[LDA on r2SCAN+rVV10 geometries] 180° domain wall parallel to (21-30) in Zn₀.₈₃₃Mg₀.₁₆₇O (wurtzite, P6_3mc), IDB* wall with one kink per 2.5 unit cells, moving by kink propagation, one random alloy configuration with 216 sites (remark: not checked against measurements): wall energy = 206 mJ/m²
[LDA on r2SCAN+rVV10 geometries] the 180° domain wall on (31-40) in wurtzite AlN, an IDB* with a kink every 3½ cells, whose step moves those kinks (remark: not checked against measurements): wall energy = 295.9 mJ/m², Peierls barrier of the domain wall per unit area = 141.8 mJ/m²
[HSE06 on r2SCAN+rVV10 geometries] 180° domain wall parallel to (11-20) in Ga₀.₅₆₇Sc₀.₄₃₃N (wurtzite, P6_3mc), armchair inversion domain wall, one random 240-site supercell (remark: not checked against measurements): wall energy = 200 mJ/m², average Peierls-type barrier for one-step motion of a flat domain wall = 141 mJ/m²
[DFT-PBEsol] 180° domain wall of (010) orientation in ZrO₂ in its polar orthorhombic Pca2_1 structure, unflipped tetragonal pattern, in-register polar layers, under -1.5% (a) and 0% (b) strain orthogonal to the polar axis (remark: not checked against measurements; the cell's two walls differ): wall energy = 301.1 mJ/m², energy barrier for collective wall migration by one step (O remains in its cation tetrahedron) = 35.5 mJ/m²
[DFT-PBEsol] the 180° domain wall on (10-10) in R3c LiTaO3, the X wall, at +2% biaxial strain across the polar axis (remark: not checked against measurements): wall energy = 66.3 mJ/m², Peierls barrier of the domain wall per unit area = 8.2 mJ/m², polarization difference across the domain wall = 109.6 μC/cm²
[LDA on r2SCAN+rVV10 geometries] 180° domain wall of (010) orientation in Hf₀.₅Zr₀.₅O₂ in its polar orthorhombic Pca2_1 structure, with the tetragonal pattern reversed and the polar layers shifted by half a cell, cations ordered in planes that alternate along c, at +2% biaxial strain across the polar axis (remark: not checked against measurements): wall energy = 292.3 mJ/m², energy barrier for collective wall migration by one step (O remains in its cation tetrahedron) = 388.0 mJ/m²
[DFT-r2SCAN] 180° domain wall of (100) orientation in Zr₀.₇₅Hf₀.₂₅O₂ in its polar orthorhombic Pca2_1 structure, with the tetragonal pattern kept and the polar layers in register, cations ordered with one Hf in each 12-atom cell (remark: not checked against measurements): wall energy = 206.8 mJ/m², energy barrier for collective wall migration by one step (O remains in its cation tetrahedron) = 97.4 mJ/m², ΔP across the wall (O staying in its cation tetrahedron) = 103.6 μC/cm²
[HSE06 on r2SCAN+rVV10 geometries] 180° domain wall of (100) orientation in HfO₂ in its polar orthorhombic Pca2_1 structure, with the tetragonal pattern kept and the polar layers in register (remark: not checked against measurements): wall energy = 218 mJ/m², activation energy for concerted one-step motion of the full wall with oxygen crossing the cation plane = 966.2 mJ/m²
[HSE06 on r2SCAN+rVV10 geometries] the 180° domain wall on (10-10) in wurtzite Al0.500Zn0.250Ti0.250N, the zigzag inversion boundary IDB*, one random arrangement of 216 sites (remark: not checked against measurements): wall energy = 172 mJ/m², average Peierls-type barrier for one-step motion of a flat domain wall = 305 mJ/m²
[r2SCAN+rVV10] 180° domain wall parallel to (21-30) in Al₀.₅₈₃Ga₀.₄₁₇N (wurtzite, P6_3mc), IDB* wall with one kink per 2.5 unit cells, moving by kink propagation, one random alloy configuration with 216 sites (remark: not checked against measurements): wall energy = 342 mJ/m²
[r2SCAN+rVV10] 180° domain wall parallel to (10-10) in Al₀.₇₄₁Mg₀.₁₃₀Zr₀.₁₃₀N (wurtzite, P6_3mc), zigzag inversion domain boundary (IDB*), single random configuration of 216 sites (remark: not checked against measurements): wall energy = 170 mJ/m², average Peierls-type barrier for one-step motion of a flat domain wall = 339 mJ/m²
[LDA on r2SCAN+rVV10 geometries] the 180° domain wall on (11-20) in wurtzite ZnSe, the armchair inversion boundary, at -3% biaxial strain across the polar axis (remark: not checked against measurements): wall energy = 229 mJ/m², Peierls barrier of the domain wall per unit area = 167.4 mJ/m²
[r2SCAN+rVV10] 180° domain wall parallel to (21-30) in BN (wurtzite, P6_3mc), kinked IDB*, kink spacing 2½ cells, migrating by kink motion, -4% biaxial strain perpendicular to the polar axis (remark: not checked against measurements): wall energy = 1108.7 mJ/m², Peierls barrier of the domain wall per unit area = 692.7 mJ/m², polarization difference across the domain wall = 456.2 μC/cm²
[r2SCAN on r2SCAN+rVV10 geometries] the 180° domain wall on (010) in polar orthorhombic (Pca21) Hf0.625Zr0.375O2, with the tetragonal pattern kept and the polar layers in register, one random arrangement of 216 sites (remark: not checked against measurements): wall energy = 354 mJ/m², mean barrier for the wall to move one step, held flat (with oxygen staying in its cation tetrahedron) = 52 mJ/m²
[LDA on r2SCAN+rVV10 geometries] the 180° domain wall on (21-30) in wurtzite ZnO, an IDB* with a kink every 2½ cells, whose step moves those kinks (remark: not checked against measurements): wall energy = 213.4 mJ/m², Peierls barrier of the domain wall per unit area = 96.8 mJ/m²
[DFT-r2SCAN] the 180° domain wall on (21-30) in wurtzite AlP, an IDB* with a kink every 2½ cells, whose step moves those kinks (remark: not checked against measurements): wall energy = 231.6 mJ/m², Peierls barrier of the domain wall per unit area = 165.7 mJ/m², polarization difference across the domain wall = 183.9 μC/cm²
[DFT-r2SCAN] 180° domain wall parallel to (31-40) in MgTe (wurtzite, P6_3mc), kinked IDB*, kink spacing 3½ cells, migrating by kink motion, +3% biaxial strain perpendicular to the polar axis (remark: not checked against measurements): wall energy = 54.5 mJ/m², Peierls barrier of the domain wall per unit area = 32.6 mJ/m², polarization difference across the domain wall = 79.7 μC/cm²
[DFT-PBEsol] the 180° domain wall on (10-10) in wurtzite MgS, the zigzag inversion boundary IDB*, at -3% biaxial strain across the polar axis (remark: not checked against measurements): wall energy = 101.5 mJ/m², Peierls barrier of the domain wall per unit area = 250.9 mJ/m², polarization difference across the domain wall = 122.0 μC/cm²
[LDA on r2SCAN+rVV10 geometries] 180° domain wall parallel to (10-10) in GaN (wurtzite, P6_3mc), zigzag IDB*, +5% biaxial strain in the c-plane (remark: not checked against measurements): wall energy = 253.5 mJ/m², Peierls barrier of the domain wall per unit area = 391.4 mJ/m²
[PBEsol on r2SCAN+rVV10 geometries] the 180° domain wall on (10-10) in wurtzite Al0.833Sc0.083Ga0.083N, the zigzag inversion boundary IDB*, one random arrangement of 216 sites (remark: not checked against measurements): wall energy = 230 mJ/m², average Peierls-type barrier for one-step motion of a flat domain wall = 478 mJ/m²
[LDA on r2SCAN+rVV10 geometries] 180° domain wall of (010) orientation in Zr₀.₉₄₄Ti₀.₀₅₆O₂ in its polar orthorhombic Pca2_1 structure, tetragonal order parameter not reversed, polar layers in phase, one randomly generated arrangement with 216 sites (remark: not checked against measurements; the walls aren't all flat): wall energy = 269 mJ/m²
[HSE06 on r2SCAN+rVV10 geometries] 180° domain wall parallel to (11-20) in Al₀.₉₁₇Sc₀.₀₄₂B₀.₀₄₂N (wurtzite, P6_3mc), armchair inversion domain wall, one random 240-site supercell (remark: not checked against measurements): wall energy = 272 mJ/m², average Peierls-type barrier for one-step motion of a flat domain wall = 272 mJ/m²
[r2SCAN+rVV10] 180° domain wall of (010) orientation in Zr₀.₉₂₉Ti₀.₀₇₁O₂ in its polar orthorhombic Pca2_1 structure, wall type with switched tetragonal distortion and zero relative shift of the polar layers, equivalent locally to Pbca, one random distribution of the cations, 168 sites in the model (remark: not checked against measurements): wall energy = -14 mJ/m², mean barrier for the wall to move one step, held flat (with oxygen crossing the cation plane) = 190 mJ/m²
[r2SCAN on r2SCAN+rVV10 geometries] 180° domain wall parallel to (10-10) in Al₀.₉₂₆Sc₀.₀₃₇Y₀.₀₃₇N (wurtzite, P6_3mc), zigzag inversion domain boundary (IDB*), single random configuration of 216 sites (remark: not checked against measurements): wall energy = 209 mJ/m², average Peierls-type barrier for one-step motion of a flat domain wall = 522 mJ/m²